First-principles data

Calculations on Mn$_{6}$GeSi (Amm2) with r²SCAN yield a formation energy of -0.2 eV per atom.

Calculations on MnPd6In (P4/mmm) with r²SCAN yield a formation energy of -0.4 eV per atom.